Computed values

At the rev-vdW-DF2 level, Si2H6 adsorbed on Mo/Si-terminated tetragonal MoSi2(110) (remark: an adsorbate has partly split) shows a shortest adsorbate-surface Si-Si bond length of 2.50 Å, a minimum adsorbate–surface Si–Mo distance of 2.52 Å, a minimum adsorbate–surface H–Mo distance of 1.80 Å, a longest silicon-hydrogen bond length in the adsorbate of 1.77 Å and a d(Si–Si) in the adsorbate of 2.69 Å.
According to rev-vdW-DF2, SiI adsorbed on Si-terminated C54-TiSi2(111) has a shortest adsorbate-surface Si-Si bond length of 2.37 Å, a minimum adsorbate–surface Si–Ti distance of 2.57 Å and a r(Si–I) within the adsorbate of 2.48 Å.
According to rev-vdW-DF2, SiH2Cl on the Ni/Si-terminated NiSi(010) surface (b < a < c setting) (remark: some starts fell apart, so it may be short-lived) has a shortest adsorbate-surface Si-Si bond length of 2.37 Å, a minimum adsorbate–surface Si–Ni distance of 2.54 Å, a minimum adsorbate–surface H–Ni distance of 1.63 Å, a longest silicon-hydrogen bond length in the adsorbate of 1.61 Å and a r(Si–Cl) within the adsorbate of 2.11 Å.
According to rev-vdW-DF2, SiF2CH3 adsorbed on Si-terminated TaSi2(10-12) has a shortest adsorbate-surface Si-Si bond length of 2.37 Å, a r(C–H) within the adsorbate of 1.10 Å, a r(C–Si) within the adsorbate of 1.85 Å and a longest silicon-fluorine bond length in the adsorbate of 1.62 Å.